| formula | symmetry | system | functional | remark | result |
|---|---|---|---|---|---|
| low-cristobalite SiO2(101) with 4.9 single silanol groups per square nanometre | - | reaction O-SiHMe2* + O3 → O-SiMe2(OOOH)* (oxidant's insertion; following O-H* + SiH2Me2 → O-SiHMe2* + H2; the grafted Si is bonded to one O of the surface), 1.63 nm² cell | transition-state theory on HSE06-D3(BJ)//r2SCAN+rVV10 | not checked against measurements; one determinant describes ozone poorly | log10(rate/s⁻¹) per free site from the gas at 1 Torr, 100 °C 2.8; log10(rate/s⁻¹) per free site from the gas at 1 Torr, 200 °C 2.7; log10(rate/s⁻¹) per free site from the gas at 1 Torr, 300 °C 2.6; log10(rate/s⁻¹) per free site from the gas at 1 Torr, 400 °C 2.6; log₁₀ of the first-order rate constant for reaction from the adsorbed state, in s⁻¹, at 100 °C 9.9; log₁₀ of the first-order rate constant for reaction from the adsorbed state, in s⁻¹, at 200 °C 10.3 |
| bare Mo(110) | - | band of the symmetric Si-C stretch of CH3 bonded to Mo and Si (one mode per cell) at the reacting site before the step F* + SiMe3* → SiMe3F (earlier: SiMe3F dissociates at its bond to F), 1.1 nm² cell | rev-vdW-DF2 | - | mean length of the bonds involved in the stretch 1.929 angstrom |
| amorphous InGaZnO4 surface with 6.9 OH groups per nm² | - | band of the O-H stretch of weakly hydrogen-bonded OH bonded to two Zn (one mode per cell) at the reacting site after the step O-H* + TiCl4 → O-TiCl3* + HCl, 1.2 nm² cell | GGA-PBEsol | one small patch, and a learned potential made the glass; the product may have lower forms | mean length of the bonds involved in the stretch 0.976 angstrom |
| wurtzite-structure ZnS with 16.7% of its cation sites occupied by Mg | - | stress-free, one quasi-random Zn40Mg8S48 cell, lowest unconstrained path found for polarization reversal in 48 formula units | GGA-PBEsol | not checked against measurements | barrier height for polarization switching 72.3 meV per formula unit |
| amorphous InGaZnO_x (In/Ga/Zn molar ratio 1/1/2) | - | O atom (bonded to 2 In and 1 Zn; 3.84 Å from the defect) at an O vacancy (charge +2; the missing O was bonded to 2 In and 2 Zn; nearest metals Zn at 2.3 Å, In at 2.3 Å, In at 2.3 Å, Zn at 2.8 Å and Zn at 3.2 Å) | r²SCAN | not checked against measurements; a learned potential made the glass; without the cell's charged background, about 0.2 eV higher per unit of positive charge; with the core hole its sign may differ | initial-state oxygen 1s core-electron binding energy minus its mean value in the film without defects 0.01 eV; initial-state O 1s core-level binding energy shift relative to the same atom in the defect-free structure 0.10 eV |
| rhombohedral Sb2Te3 | R-3m | Pb on Sb's site, with the pure elements as reservoirs | rev-vdW-DF2 with HSE06 band edges | an unsure finite-size correction; not checked against measurements | formation energy (E_F = E_g/2) -0.55 eV; ground-state defect charge for E_F − E_V = E_g/2 -1 e |
| amorphous InGaZnO_x (In/Ga/Zn molar ratio 3/2/1) | - | 12 non-hydroxyl O atoms (those within 4 Å of the defect) at interstitial H (charge -1; as a hydroxyl; nearest metals Ga at 2.3 Å, Ga at 2.5 Å, In at 2.6 Å, In at 3.1 Å and In at 3.2 Å) | r²SCAN | not checked against measurements; a learned potential made the glass; metals trap two of the electrons, and in HSE06 such forms are almost never as stable as charge +1; includes a lasting rearrangement of the glass; without the cell's charged background, about 0.2 eV higher per unit of positive charge | mean initial-state O 1s core-level shift (CLS) in binding energy vs. the same atoms without the defect -0.22 eV |
| lone Zn ad-atom on Pd(111) | - | - | GGA-PBEsol | the same calculation in r2SCAN+rVV10 missed its lab check on barriers | minimum activation energy for surface diffusion by hopping 0.129 eV |
| amorphous InGaZnO_x (In/Ga/Zn molar ratio 2/3/1) | - | O atom (of a hydroxyl; neighbours In at 2.20 Å (which has 6 O), In at 2.24 Å (5 O), In at 2.26 Å (5 O); H at 0.980 Å; 0.98 Å from the defect) at interstitial H (charge +1; as a hydroxyl; nearest metals Zn at 2.5 Å, Ga at 2.6 Å, In at 2.6 Å, In at 2.7 Å and In at 2.7 Å) | r2SCAN with half a core hole | such values missed their lab check; a learned potential made the glass | change in oxygen K-edge X-ray absorption onset energy from that of the same atom without the defect 2.29 eV; O K-edge XAS centroid shift vs. the same atom in the defect-free structure 1.49 eV |
| clean W(110) | - | C atom (bonded to H and 2 C, and to W of the surface; C-C 1.48 to 1.49 Å, C-surface W 2.22 Å) of intact adsorbed Mo(C6H6)2, coverage 0.88 per nm² | RPBE ΔSCF on r2SCAN+rVV10 geometries | not checked against measurements; partly dissociated, with a bond stretched by over 18% | core-level C 1s binding-energy shift (relative to C bonded to H, 2 C and Mo in gaseous Mo(C6H6)2, after adding the adsorbate-free surface's work function) -1.54 eV |
| 2H-aluminum nitride | - | sulfur substitutional on nitrogen complexed with a silicon substitutional on aluminum, charge +1, spin 1/2, about Cs symmetry, nucleus: Al with 4 N at 1.87 to 1.90 Å, 4.94 Å from the atom with the most spin, mean of 2 alike | HSE | the isotropic part lacks core polarization | a_iso(²⁷Al) 22.8 MHz; axial part b of the aluminum-27 hyperfine interaction (A∥ = A_iso + 2b) 1.16 MHz |
| NH2/NH-terminated β-Si3N4(0001) (6.0 NH2 nm⁻², 6.0 NH nm⁻²) | - | band of the N-H stretch of hydrogen-bonded NH bonded to two Si (one mode per cell) at the reacting site after the step Ru(chd)(CO)3 → Ru(chd)(CO)2* + CO (chd = 1,3-cyclohexadiene), 1.5 nm² cell | r2SCAN+rVV10 | such values missed their lab check in r2SCAN+rVV10; the product may have lower forms | harmonic frequency 3507 cm-1; harmonic wavenumber after deuteration (H → D) 2563 cm-1 |
| interstitial O near the interface of SiO2 with the polar 4H-SiC faces, (0001) and (000-1) | - | 2.0 Å into the amorphous SiO2 from interface 2, the C face, (000-1), of 4H-SiC against SiO2, bonded to 1 O + 1 Si at charge 0, bonded to 2 Si at charge -2 | HISS | one site in one model; its rebonding leaves an atom further out short of a bond; not converged with the cell's size; its depth differs with its charge; the same calculation in HSE06 missed its lab check | E_t − E_v (-1/-2), 4H-SiC 2.64 eV |
| hexagonal TaN (tantalum nitride) | P-6m2 | brittle cleavage along a (10-10) sheet of Cl solutes occupying N lattice sites, WC-type structure, 2.95 Cl per nm² or 1 per 4 primitive cells of the plane, neutral cell, cut between atomic planes 1.70 Å apart, with N outermost on one side and Ta on the other | RPBE on rescaled r2SCAN geometries | not checked against measurements; may be of another magnetic state; the clean faces are a reconstruction, which may need heat to form | change in relaxed ideal work of fracture per Cl atom (energy at the new surface minus that in the bulk, negative if embrittling) -5.38 eV; relative change in relaxed work of separation with respect to the pure crystal -85.6 %; relaxed work of separation W_sep (both surfaces combined) 0.420 J/m2 |
| hexagonal lanthana | P-3m1 | yttrium substitutional on lanthanum complexed with an yttrium substitutional on lanthanum, charge -1, spin 1/2, about C1 symmetry, nucleus: Y with 7 O at 2.23 to 2.78 Å, part of the defect, 7.2 Å from the atom with the most spin | r2SCAN on HSE06 geometries | the defect's images may have set the spin's place | net spin within the atom's Voronoi cell 0.002 electrons |
| loss of one Cl atom from adsorbed RhCl(PF3)2 to the Rh(211) surface, leaving Rh(PF3)2* and Cl*, at an oxygen precoverage of 7.9 atoms per nm² | - | 1.78 nm² cell | harmonic transition-state theory on optB88-vdW//rev-vdW-DF2 | the same calculation in rev-vdW-DF2 missed its lab check on clean surfaces' barriers; the surface itself rearranges; the layer rearranges into a higher form than its reference, and a lower one may exist; it may split as it lands; the barrier may be far too high, as the path may not begin at the reactant's lowest pose; the saddle has no imaginary mode on a rigid slab; may be too fast, as any rise to the separated fragments isn't counted | decadic logarithm of the forward rate coefficient in s⁻¹ at 200 °C 6.4; decadic logarithm of the forward rate coefficient in s⁻¹ at 300 °C 7.5; decadic logarithm of the forward rate coefficient in s⁻¹ at 400 °C 8.3 |
| cleavage of the Si–O bond in the Hf silicate model cluster SiF3-OHf(OH)3 by aqueous OH⁻ | - | 3 further explicit waters, etchant at 1 mol/L, associative path | PBE0-D3(BJ)/SMD//B3LYP-D4 | this method missed its lab check; the change with temperature is unreliable; the metal has fewer neighbors than in many solids, so may react far more easily than its film; the metal may hold too few waters; forms with a further bridge, which can be much lower, were left out | log₁₀(k_TST/s⁻¹) per bond (80 °C, [etchant] = 1 M) 5.8 |
| solid Hf(C8H14NO2)2(NEt2)2 (C8H14NO2 has SMILES COCCN=C(C)C=C(C)[O-]) | - | molecular crystal, space group P21/c, 4 formula units per primitive cell, hypothetical packing copied from the Zr analogue | PBE0-D4//rev-vdW-DF2 | the same calculation in rev-vdW-DF2 missed its lab check on differences between like compounds | static energy of sublimation ΔE_sub, phonons and molecular vibrations excluded 125.4 kJ mol⁻¹; ΔH_subl at 298 K (est., static energy less 2RT) 120.5 kJ mol⁻¹; D4 vdW part of the vibrationless sublimation energy 155.0 kJ mol⁻¹ |
| CH2 on tetragonal MoSi2(112), Si-terminated, precovered with CH3 (6.5 nm⁻²) | - | 1.24 nm² cell | rev-vdW-DF2 | the surface itself rearranges; the layer has a lower arrangement that the search missed; may include a further rebuilding of the surface | Bader charge on the adsorbate (net) -1.39 e; change in surface work function after adsorption -0.05 eV; ω_max of the adsorbate (harmonic) 2931 cm-1 |
| AlCl2 adsorbed on Al/Cu-terminated θ-CuAl2(101) | - | - | rev-vdW-DF2 | - | Bader charge on the adsorbate (net) -0.03 e; change in work function due to adsorption of one adsorbate per 1.41 nm² 0.36 eV; ω_max of the adsorbate (harmonic) 510 cm-1 |
| bare rutile GeO2(110) | - | etch step CH2F2(g) → CH2F (on 1 O) + F (on 1 Ge) (CH2F2 breaking its C-F bond), 1.07 nm² cell | RPBE//r2SCAN+rVV10 | not checked against measurements; sensitive to the slab's thickness | E_ads = E(surface + reactant) − E(surface) − E(reactant) 0.14 eV; energy change on forming the product from the separated reactants -0.87 eV |
| Ta4N3 | I4/mmm | Mn on Ta's site, vacancy-ordered rock-salt structure, the lowest of the inequivalent sites | r²SCAN | - | net Bader charge of manganese 0.89 e; μ(Mn) 3.73 μB; V_rel -0.7 Å3; minimum Mn-N distance 2.22 angstrom; minimum Mn-Ta distance 2.82 angstrom |
| initially bare Si(111), with adatoms and rest atoms (2×2), after adsorbing 15.6 F per nm² | - | removal of one surface atom as SiF3(g), 1.53 nm² cell | HSE06//r2SCAN+rVV10 | not checked against measurements; a rebuilt layer, which a real surface needn't reach; an upper bound | ΔE_removal at the most favorable site found, with any ligands drawn from the surface 2.75 eV |
| Si3H8* → SiH3SiHSiH3* + H* on δ-Ni2Si(100) (b < a < c), Ni-terminated, 5.7 Cl nm⁻² precoverage | - | 1.05 nm² cell | harmonic transition-state theory on optB88-vdW//rev-vdW-DF2 | the same calculation in rev-vdW-DF2 missed its lab check on clean surfaces' barriers | log10 of the reverse rate constant in s⁻¹ at 300 °C, per site at unit coverages 7.4; log10 of the reactive uptake coefficient at 300 °C, excluding site blocking by the layer 0.0 |
| single interstitial Ru atom in a-SnO2 | - | charge 0, mean over cells' lowest sites | DD-PBE0 on r2SCAN geometries | not checked against measurements; a learned potential made the glass; charge or spin leaves the guest in some cells; an electronic state is unsure | solution energy relative to a free Ru atom -5.01 eV |
| gaseous TiCl3(dmae) | - | name: trichloro(2-dimethylaminoethoxo)titanium | ωB97X-D3(BJ) | - | Hirshfeld partial charge on titanium 0.43 e; lowest Cl Hirshfeld atomic charge -0.19 e; Hirshfeld charge of the most positive chlorine atom -0.17 e; Hirshfeld charge on the 2-dimethylaminoethoxo ligand 0.11 e |
| amorphous WO3 | - | one He atom | rev-vdW-DF2 on r2SCAN+rVV10 geometries | not checked against measurements; a learned potential made the glass; its cells are open ones, with large voids; in some cells the top is approximate, as no saddle converged, or counted from a lower form of the glass, or the barrier is only a lower bound for its path, or a lower path may be missing | migration barrier from the lowest-energy site to the highest saddle point on the most favorable path through the glass, median across 3 simulation cells 0.02 eV |
| orthorhombic TiSi (titanium monosilicide) | Pnma | interstitial rhenium diffusion, axes b < c < a | r²SCAN | not checked against measurements | energy barrier for migration parallel to [010] 1.18 eV; migration barrier in all three dimensions 1.68 eV; solution energy at the highest saddle point, relative to bulk Re 6.26 eV; energy of the true interstitial relative to the lowest-energy configuration, in which it occupies a host site 0.19 eV; interstitial migration energy E_m along a path that never takes a substitutional site 0.98 eV |
| the fifth transition state in the aqueous cleavage of the Si-N bond of SiF2-NH in the ring SiF2NH(SiH2NH) (a cluster model of silicon nitride) by H3PO4 | - | 3 further explicit waters, etchant at 1 mol/L, associative path; at this point: Si-N breaks | B3LYP-D4/C-PCM | - | distance between the central Si and the leaving N 2.820 angstrom; abs(ν_imag) 68 cm-1 |
| cubic PtAl2 (platinum dialuminide) | Fm-3m | vacancy-mediated migration of beryllium, on Al's site, paired with a vacancy of Al | optB86b-vdW on r2SCAN geometries | not checked against measurements | solute–vacancy binding energy (positive = attractive) 0.01 eV |
| ligand loss from Al(N(CH3)2)2F* to give Al(N(CH3)2)F* and N(CH3)2* on aluminum/ruthenium-terminated RuAl(110) | - | - | optB88-vdW//rev-vdW-DF2 | the same calculation in rev-vdW-DF2 missed its lab check | E_a from the adsorbed reactant 0.59 eV; apparent activation barrier, referenced to the gas-phase reactant -2.30 eV |
| monoclinic (P21/c) Hf0.5Zr0.5O2 with Sr on 6.25% of the cation sites and Ta on 12.5% of the cation sites | - | stress-free, one quasi-random Hf13Zr13Ta4Sr2O64 cell | r²SCAN | not checked against measurements | tr(ε_∞)/3 4.74 |